Al(iPr-amd)(CH3)2 adsorbed on Co(0001), iPr-amd: N,N'-diisopropylacetamidinate
functional: detailed balance with unit sticking on rev-vdW-DF2
remark: this method missed its lab check on binding energies; some starts fell apart, so it may be short-lived
log10 of the thermal desorption rate constant k_des in s⁻¹ at 200 °C: 7.4
log10 of the thermal desorption rate constant k_des in s⁻¹ at 300 °C: 9.4
log10 of the thermal desorption rate constant k_des in s⁻¹ at 400 °C: 10.7

NiCp(NO) adsorbed on Al-terminated NiAl(100)
functional: detailed balance with unit sticking on rev-vdW-DF2
remark: this method missed its lab check on binding energies; an adsorbate's ring lies on the surface, and has nearly left its metal
log10 of the thermal desorption rate constant k_des in s⁻¹ at 200 °C: -23.0
log10 of the thermal desorption rate constant k_des in s⁻¹ at 300 °C: -15.8
log10 of the thermal desorption rate constant k_des in s⁻¹ at 400 °C: -10.8